Simulation summary

Q: What does r2SCAN give for SrAgZnGa2 in #119?
A: The electrons per atom (filled shells, Ag 4d) is 9.8, the band centre from the Fermi level (filled shells, Ag 4d) is -5.17 eV, the electrons per atom (filled shells, Zn 3d) is 10, the band centre from the Fermi level (filled shells, Zn 3d) is -7.35 eV, the electrons per atom (filled shells, Ga 4s) is 1.4 and the band centre from the Fermi level (filled shells, Ga 4s) is -6.32 eV.

Task: estimate the r2SCAN result for YNi4Cu8 in #139.
Answer: electrons per atom (filled shells, Y 4d) 2.3, band centre from the Fermi level (filled shells, Y 4d) -3.15 eV, electrons per atom (filled shells, Ni 3d) 9.0, band centre from the Fermi level (filled shells, Ni 3d) -1.71 eV, electrons per atom (filled shells, Cu 3d) 9.8 and band centre from the Fermi level (filled shells, Cu 3d) -3.08 eV